With r2SCAN meta-GGA, we obtain for BaSeO3 in Pnma a volume of 17.5 A^3/atom. With r²SCAN+rVV10, we obtain for monoclinic CsGdNiS3 in No. 11 a net spin moment of 0.00 μ_B/atom. Calculations on orthorhombic NaCa2HgF8 in No. 47 with r2SCAN meta-GGA yield a hole effective mass along the b axis of 1.0 m₀. Calculations on eta carbide (Fe2C) with r2SCAN meta-GGA yield a bare plasma frequency ωpl of 3.85 eV, a vF,rms of 3.19 ×10⁵ m/s, a λ × ρ0 of 11.8 ×10⁻¹⁶ Ω m², a ħω_p,min of 3.45 eV, a ħω_p (max) of 4.30 eV and a ρλ product along the best axis of 10.2 ×10⁻¹⁶ Ω m².